Calculated properties

We ran PBEsol on the (001) surface of FePt2 (I4/mmm) (5.7 Å film) and found that its magnetic moment per atom is 1.3 μB per atom. We ran PBEsol on Co₃Fe (100) (I4/mmm) (3.5 Å film) and found that its magnetic moment per atom is 2.0 μB per atom. When AlCoRhRu (112̄0) (P3m1) (6.8 Å film) is calculated with r2SCAN+rVV10, the magnetic moment per atom is 0.8 μB per atom. When VTiNb₂O₈ (010) (Cmmm) (10.0 Å film) is calculated with HSE06 (remark: doubtful: the cells may differ in a second way, such as a distortion that only some of them made, so their differences needn't come from the stated change), the magnetic moment per atom is 0.2 μB per atom.